crystal  symmetry  method  bulk modulus K [GPa]
PbCdSn2Te4  Imma  PET-OMat-S (machine-learned potential)  40
Pd2Mg2TeSeO12  C2, monoclinic  DFT (PBEsol)  126